Calculated properties

| compound | space group | case | method | result | measured |
|---|---|---|---|---|---|
| triclinic CoFeC2N6H12S4 | P1, triclinic | - | DFT-HSE06 | theoretical least direct gap 1.71 eV | - |
| fluorite-type SrCl2 | Fm-3m | - | DFT-r2SCAN | bulk modulus 38 GPa | bulk modulus 34.3 GPa |
| CsMg(BF4)3 | R-3 | - | DFT-r2SCAN | bulk modulus 25 GPa | - |
| monoclinic calcium zinc uranium oxide (CaZnUO5) | P2_1/m, monoclinic | - | PET-OMat, harmonic, on a structure that the potential relaxed and DFT didn't | lowest optical phonon at Γ (negative if imaginary) by a learned potential 28 cm⁻¹; highest phonon at Γ without the LO shift by a learned potential 681 cm⁻¹; lowest phonon among the waves that double the cell (negative if imaginary) by a learned potential 14 cm⁻¹; most imaginary phonon (negative, or 0 if there is none) by a learned potential 0 cm⁻¹; top of the phonon spectrum by a learned potential 737 cm⁻¹; mean phonon frequency by a learned potential 307 cm⁻¹ | - |
| cubic intermetallic Ti8Rh7Bi8 | F-43m, cubic | - | r²SCAN+rVV10 | largest atomic moment 0.52 μB | - |
| rhombohedral zirconium beryllium carbide (ZrBe4C3) | R-3m, rhombohedral | - | DFT-r2SCAN | density 4.02 g/cm³; energy above competing phases 60 meV/atom; cohesive energy 5.87 eV/atom; states at Fermi level 0.06 per eV per atom | - |
| Hf2GeO2 | R-3m | - | DFT-r2SCAN | theoretical band gap 0.0 eV | - |
| SrCa2BiN3 | C2/m | - | DFT-HSE06 | largest atomic moment 0.27 μB; magnetisation 0.00 T | - |
| monoclinic calcium chromium niobium nitride (Ca2CrNbN4) | P2/m, monoclinic | - | DFT-r2SCAN | density 4.98 g/cm³; cohesive energy 5.37 eV/atom | - |
| alpha-quartz-type FePO4 | - | - | r²SCAN+U | net moment 0.0 μB/atom | - |
| hexagonal Co4SbTe3 | P6_3/mmc, hexagonal | NM calculation | DFT-r2SCAN | energy of formation 0.1 eV/atom | - |
| V2FeIr | P4/mmm | - | DFT-r2SCAN | volume 13 Å³/atom | - |
| monoclinic silver copper platinum sulfide (AgCuPtS2) | P2, monoclinic | - | r²SCAN+rVV10 | volume 17 Å³/atom | - |
| beta-FeMoO4 | - | - | r²SCAN+U | density 4.33 g/cm³; energy above competing phases 19 meV/atom | density 4.368 g/cm³ (β (MnMoO4 type, monoclinic), X-ray density) |
| tetragonal gold titanium silicide (Au2TiSi) | P4/nmm, tetragonal | - | DFT-r2SCAN | net moment 0.0 μB/atom | - |
| orthorhombic titanium palladium silicide (TiPd3Si3) | Immm, orthorhombic | - | DFT-r2SCAN | energy of formation -0.6 eV/atom | - |